DFT-r2SCAN predicts that C on Ga's site with added H near the interface of SiO2 on the polar faces of GaN (3.7 Å into the GaN from interface 1, the Ga face, (0001), of GaN against SiO2) (remark: one site in one model; the passivant doesn't stay bonded at the defect; not checked against measurements) has an E$_b$ (>0 bound) vs. interstitial H at 4.8 Å in GaN, E$_F$ = E$_{VBM}$(GaN) of 1.75 eV and a H binding energy, interstitial reference 4.8 Å into the GaN (positive = bound), E$_F$ at the GaN midgap of 1.75 eV.